Calculated properties

We ran rev-vdW-DF2//r2SCAN+rVV10 on the reaction O-AlMe(OiPr)* + O3 → O-AlMe(OCMe2-OOOH)* (oxidant's insertion; following O-H* + AlMe2(OiPr) → O-AlMe(OiPr)* + CH4; the grafted Al is bonded to one O and one OH of the surface) on hydroxylated α-Al2O3(0001) with 15.3 bridging OH/nm² (1.37 nm² cell) (remark: not checked against measurements; a barrierless path may exist; a higher saddle may lie on the way; a lower path may exist; a spin crossing wasn't calculated; an electron probably moves on adsorption; its electronic state is in doubt; one determinant describes ozone poorly; the surface has already gained unpaired spins) and found that its surface reaction barrier from the adsorbed reactant, E_act is 0.43 eV.

We ran HSE06-D3(BJ)//r2SCAN+rVV10 on the reaction Al-O-H* + ZrCl4 → Al-O-ZrCl3* + HCl (next cycle's ligand exchange; following O-H* + AlMe3 → O-AlMe2* + CH4 and then O-AlMe2* + H2O → O-AlMe(OH)* + CH4 and then O-AlMe(OH)* + H2O → O-Al(OH)2* + CH4; the grafted Al is bonded to one O and one OH of the surface) on (101) surface of α-cristobalite SiO2 with 4.9 Q³ silanols per nm² (1.63 nm² cell) (remark: r2SCAN+rVV10 missed its lab check on barriers; the starting surface has a lower form) and found that its E(TS) − E(adsorbed reactants) is 1.04 eV, its relative energy of the TS (separated reactants = 0) is -0.76 eV, its transition-state energy relative to the adsorbed products is 0.24 eV and its overall barrier for reaction and desorption, taken as the largest uphill energy difference from any earlier to any later state is 1.19 eV.

We ran HSE06-D3(BJ)//r2SCAN+rVV10 with a ωB97M-V cluster correction on the etch step (*Si)3Si(CH3) + HCl(g) → (*Si)3SiCl + CH4(g) (HCl replacing CH3) on CH3-terminated Si(111) (one CH3 per top-layer Si) (1.15 nm² cell) (remark: r2SCAN+rVV10 missed its lab check on barriers; a lower path may exist) and found that its E(TS) − E(adsorbed reactants) is 2.17 eV, its relative TS energy (separated reactants = 0) is 2.04 eV, its transition-state energy relative to the adsorbed products is 3.43 eV and its overall reaction barrier, taken as the greatest climb from any state to a later one on the energy profile including desorption is 2.17 eV.

When the reaction Ge-Se + HCl → Ge-Cl + H-Se of one molecule with one Ge-Se bond in amorphous GeSe network (at the bond with the lowest transition state found) is calculated with r2SCAN+rVV10 (remark: barely checked against measurements; a learned potential made the glass; probably about 0.2 eV too low, to judge by coupled cluster on molecules; the molecule may have easier ways to react; the attacked bond doesn't fully break), the Ea (from the molecule's lowest state next to the bond) is 0.82 eV.

When the etch step (*N)3Si(NH2) + HF(g) → (*N)3SiF + NH3(g) (HF replacing NH2, with a neighbouring group of the surface as the proton's relay) on amorphous Si3N4 with NH2 and NH surface densities of 4.3 and 4.3 nm⁻² (at the Si that starts bonded to N at 1.73, N at 1.73, N at 1.79 and N at 1.79 Å, whose 1.73 Å bond breaks, 1.16 nm² cell) is calculated with r2SCAN+rVV10 (remark: this method missed its lab check on barriers; a higher saddle may lie on the way; its edge-sharing tetrahedra may be unusually reactive; one patch of a glass that a learned potential made; one site of one small amorphous model; the surface is metastable, as it has a lower form), the E(TS) − E(adsorbed reactants) is 1.20 eV, the relative TS energy (separated reactants = 0) is 0.18 eV and the transition-state energy relative to the adsorbed products is 1.59 eV.

We ran RPBE//r2SCAN+rVV10 on the reaction H* + H* → H2(g) (recombinative desorption) at two bonded surface atoms (Ga-H and Sb-H) on otherwise clean (110)-oriented GaSb surface (1.58 nm² cell) (remark: r2SCAN+rVV10 missed its lab check on barriers) and found that its forward activation energy is 1.05 eV and its barrier for the back reaction of the adsorbed products is 1.31 eV.

When the etch step (*Ge)2(*GeBr)GeBr + NH3(g) → (*Ge)2(*GeBr)Ge(NH2) + HBr(g) (NH3 replacing Br) on Ge(100)-(2×1):Br with one Br per dimer atom (1.28 nm² cell) is calculated with RPBE//r2SCAN+rVV10 (remark: r2SCAN+rVV10 missed its lab check on barriers; a higher saddle may lie on the way; no saddle was found), the E(TS) − E(adsorbed reactants) is 0.03 eV and the overall reaction barrier, taken as the greatest climb from any state to a later one on the energy profile including desorption is 0.75 eV.

We ran r2SCAN+rVV10 on the etch step *OH + *OH → *O + H2O(g) (H2O forming from OH and a neighbouring OH; once the site has reacted with 2 HF) on (110)-oriented IrO2 with a clean surface (1.20 nm² cell) (remark: not checked against measurements; the initial surface may have a lower form) and found that its barrier height is 2.71 eV.

We ran r2SCAN+rVV10 on the reaction O-Hf(C5H5)(NMe2)2* + H2O → O-Hf(C5H5)(NMe2)(OH)* + HNMe2 (co-reactant's ligand exchange; following O-H* + HfCp(NMe2)3 → O-Hf(C5H5)(NMe2)2* + HNMe2; the grafted Hf is bonded to two O of the surface) on a-InGaZnO4 surface, OH coverage 6.9 nm⁻² (1.16 nm² cell) (remark: this method missed its lab check on barriers; a higher saddle may lie on the way; a lower path may exist; one patch of a glass that a learned potential made; the saddle may be that of another motion) and found that its surface reaction barrier from the adsorbed reactant, E_act is 0.76 eV, its saddle-point energy relative to the separated reactants is -0.23 eV and its barrier for the back reaction of the adsorbed products is 1.09 eV.

When the etch step *GaBr + HBr(g) → *GaBr-Br + H (on 1 N), where Br is shared with Ga (HBr splitting its H-Br bond; once the site has reacted with 1 HBr) on (10-10) face of GaN with no preadsorbed species (0.99 nm² cell) is calculated with rev-vdW-DF2//r2SCAN+rVV10 (remark: not checked against measurements; a barrierless path may exist; the molecule first splits at other atoms; the saddle may be that of another motion), the energy barrier measured from an intermediate state is 0.33 eV and the relative TS energy (separated reactants = 0) is -0.56 eV.

When the etch step (*NH)(*O)Si(OH)2 + H2O(g) → (*O)Si(OH)3 + *NH2 (H2O breaking the Si-N back bond; once the site has reacted with 1 H2O) on amorphous Si2N2O with surface concentrations [NH2] = 1.7 nm⁻², [OH] = 3.4 nm⁻² and [NH] = 3.4 nm⁻² (at the Si that starts bonded to O at 1.62, O at 1.63, O at 1.66 and N at 1.71 Å, whose 1.71 Å bond breaks, 1.18 nm² cell) is calculated with RPBE//r2SCAN+rVV10 (remark: r2SCAN+rVV10 missed its lab check on barriers; its edge-sharing tetrahedra may be unusually reactive; one patch of a glass that a learned potential made; one site of one small amorphous model; the surface is metastable, as it has a lower form), the E(TS) − E(adsorbed reactants) is 2.19 eV, the relative TS energy (separated reactants = 0) is 1.76 eV and the reverse barrier is 0.35 eV.

We ran HSE06-D3(BJ)//r2SCAN+rVV10 with a ωB97M-V cluster correction on the etch step H2O2(g) → H2O (near the surface, with no covalent bond to it) + O (on the site's neighbour Si and a further Ge), with the surface's Si-Ge parted (the first reaction of H2O2 near the Si-Si back bond of (*Ge)(*GeH)(*Si)SiH) on Si0.5Ge0.5(100)-(2×1), with one H on each dimer atom (near the site: one Si that starts bonded to Si at 2.36, Si at 2.36, Si at 2.39 and Ge at 2.41 Å, 1.22 nm² cell) (remark: r2SCAN+rVV10 missed its lab check on barriers; another bond may react more easily; one random arrangement of the alloy) and found that its E(TS) − E(adsorbed reactants) is 1.33 eV, its relative TS energy (separated reactants = 0) is 1.05 eV, its reverse barrier is 5.31 eV and its largest energy rise from any state to a later one on the reaction profile (overall barrier) is 1.33 eV.